r²SCAN predicts that Cu3GeS4 in I-42m has a resistivity ρ at 300 K of 31.6 μΩ cm.
r²SCAN predicts that Y3Zn2Ga intermetallic in P4/mmm has a resistivity ρ at 300 K of 45.9 μΩ cm.
r²SCAN predicts that the cobalt palladium silicide Co2PdSi2 in P4/mbm has a resistivity ρ at 300 K of 17.6 μΩ cm.
GGA-PBEsol gives the hafnium niobium molybdenum nitride HfNbMo2N4 in P2/m (same cell size and shape as HfZrMo2N4) a resistivity ρ at 300 K of 37.1 μΩ cm.
GGA-PBEsol predicts that W2Al intermetallic in I4/mcm has a resistivity ρ at 300 K of 56.3 μΩ cm.
r²SCAN gives the tungsten zirconium silicide WZrSi2 in P21/m (same cell size and shape as WTiSi2) a resistivity ρ at 300 K of 60.2 μΩ cm.
GGA-PBEsol gives Ta7Al intermetallic in Cmmm (same cell size and shape as V7Al) a resistivity ρ at 300 K of 18.1 μΩ cm.
r²SCAN predicts that Au5In intermetallic in R32 has a resistivity ρ at 300 K of 9.8 μΩ cm.
GGA-PBEsol predicts that Hf2PdAg3 intermetallic in P4mm has a resistivity ρ at 300 K of 36.2 μΩ cm.
GGA-PBEsol gives PtPd2Cu intermetallic in Cmmm a resistivity ρ at 300 K of 6.2 μΩ cm.
GGA-PBEsol gives the hafnium zirconium vanadium nitride Hf2ZrVN2 in Pm a resistivity ρ at 300 K of 37.9 μΩ cm.
GGA-PBEsol gives the hafnium antimonide HfSb2 in I4/mcm (remark: doubtful) a resistivity ρ at 300 K of 57.6 μΩ cm.
GGA-PBEsol predicts that SrCa2Ga intermetallic in P4/mmm has a resistivity ρ at 300 K of 34.9 μΩ cm.
GGA-PBEsol predicts that ordered Ta0.5Nb0.5Co3 in P4/mmm has a resistivity ρ at 300 K of 11.3 μΩ cm.
r²SCAN predicts that Ta2NbWMo2 intermetallic in Cmmm has a resistivity ρ at 300 K of 5.3 μΩ cm.
r²SCAN predicts that TiMo5 intermetallic in C2/m has a resistivity ρ at 300 K of 7.6 μΩ cm.
GGA-PBEsol gives ZrNiCuAl in F-43m a resistivity ρ at 300 K of 38.8 μΩ cm.
r²SCAN gives V4GaC2As in P-6m2 a resistivity ρ at 300 K of 33.3 μΩ cm.
GGA-PBEsol predicts that the niobium molybdenum nitride Nb4MoN5 in Amm2 has a resistivity ρ at 300 K of 23.2 μΩ cm.
GGA-PBEsol gives Ti2NbGe6 in C222 a resistivity ρ at 300 K of 18.8 μΩ cm.
r²SCAN gives TaPdCu in P-6m2 (on the lattice of TaNiCu) a resistivity ρ at 300 K of 14.6 μΩ cm.
GGA-PBEsol gives GaAl2N2P in P3m1 (-2.25% uniaxial strain along [11-20]) a resistivity ρ at 300 K of 43.4 μΩ cm.
GGA-PBEsol gives CaCu2Al in R-3m a resistivity ρ at 300 K of 6.9 μΩ cm.
GGA-PBEsol gives the hafnium zirconium vanadium nitride HfZrVN3 in P63mc a resistivity ρ at 300 K of 46.1 μΩ cm.
GGA-PBEsol predicts that Cu4Al intermetallic in C2/m has a resistivity ρ at 300 K of 3.8 μΩ cm.
r²SCAN gives Mo2IrAl9 in P312 a resistivity ρ at 300 K of 49.2 μΩ cm.
r²SCAN predicts that ScTiCo4 intermetallic in F-43m has a resistivity ρ at 300 K of 42.7 μΩ cm.
r²SCAN predicts that Zr2CO in R-3m (at a pressure of 2 GPa) has a resistivity ρ at 300 K of 16.5 μΩ cm.
r²SCAN gives Ti2MoC2Si in P-6m2 a resistivity ρ at 300 K of 61.4 μΩ cm.
GGA-PBEsol predicts that NbTa2W3 intermetallic in Amm2 has a resistivity ρ at 300 K of 6.7 μΩ cm.
r²SCAN gives TaRu2Al3 in P4mm a resistivity ρ at 300 K of 51.6 μΩ cm.
GGA-PBEsol gives the molybdenum vanadium carbide MoVC2 in P63/mmc a resistivity ρ at 300 K of 40.9 μΩ cm.